H₂As₂ZrO₆ (space group P3̄) by r²SCAN+D3(BJ) → directional harmonic mean hole mass ⟨1/m_h*⟩⁻¹ 1.185 m_e, maximum zone-centre phonon frequency ω_max of the modelled cell 2332 1/cm
Rb₂NaInI₂Cl₂ (space group P2/m) by DFT (PBEsol) → directional harmonic mean hole mass ⟨1/m_h*⟩⁻¹ 1.433 m_e, Voigt–Reuss–Hill shear modulus 6.49 GPa, aggregate Young's modulus Y (VRH) 17.03 GPa, maximum zone-centre phonon frequency ω_max of the modelled cell 165.2 1/cm, Hill-averaged Poisson ratio 0.313, speed of sound (longitudinal, polycrystalline) 2.598 km s⁻¹
GaAlBSb₃ (space group C222₁) by DFT (PBEsol) → directional harmonic mean hole mass ⟨1/m_h*⟩⁻¹ 0.142 m_e, Voigt–Reuss–Hill shear modulus 39.63 GPa, aggregate Young's modulus Y (VRH) 98.71 GPa, Hill-averaged Poisson ratio 0.245, H_V (empirical estimate) 5.984 GPa
Zn₂CdTe₃ (space group Cmc2₁) by r2SCAN meta-GGA → directional harmonic mean hole mass ⟨1/m_h*⟩⁻¹ 0.268 m_e